Computed values

When monoclinic LiCoF4 (P21/c, No. 14) is calculated with r²SCAN+U, the Li RMS displacement per axis at 298 K is 0.132 angstrom, the Co RMS displacement per axis at 298 K is 0.077 angstrom and the F RMS displacement per axis at 298 K is 0.106 angstrom.
We ran r2SCAN on orthorhombic Sc2S3 (discandium trisulfide) (Pnma, No. 62) and found that its Sc RMS displacement per axis at 298 K is 0.095 angstrom and its S RMS displacement per axis at 298 K is 0.095 angstrom.
We ran r2SCAN on Na4IrO4 (I4/m) and found that its Na RMS displacement per axis at 298 K is 0.110 angstrom, its Ir RMS displacement per axis at 298 K is 0.080 angstrom and its O RMS displacement per axis at 298 K is 0.099 angstrom.
We ran r2SCAN on tetragonal Eu2SiO3Cl2 (I4/m, No. 87) and found that its Eu RMS displacement per axis at 298 K is 0.103 angstrom, its Si RMS displacement per axis at 298 K is 0.077 angstrom, its O RMS displacement per axis at 298 K is 0.099 angstrom and its Cl RMS displacement per axis at 298 K is 0.150 angstrom.